First-principles data

Formula, System, Functional, Remark, Result
amorphous SiO₂ surface bearing 4.1 OH groups per nm², "reaction O-H* + AlMe2(OiPr) → O-AlMe(OiPr)* + CH4 (first ligand exchange), in-plane supercell area 1.45 nm²", ωB97M-V//r2SCAN+rVV10 with a CCSD(T) cluster correction, not checked against measurements; one patch of a glass that a learned potential made; the reference surface relaxed to a lower form, "ΔE_ads before reaction (negative if bound) -1.74 eV; ΔE_rxn from the separated reactants to the separated products -3.14 eV; ΔE_rxn from the separated reactants to the adsorbed products, prior to desorption -2.38 eV"
dimerized Si(100)-(2×1) with one terminal Si-F bond per dimer atom, "etch step (*O)(*Si)(*SiF)SiF + HF(g) → (*O)(*SiF)SiF2 + *SiH (HF breaking the Si-Si back bond; O inserted in one of its back bonds), A_cell = 1.18 nm²", r2SCAN+rVV10, not checked against measurements, energy of adsorption before reaction (negative = favourable) -0.47 eV; reaction energy ΔE_r (product relative to isolated reactants) -1.49 eV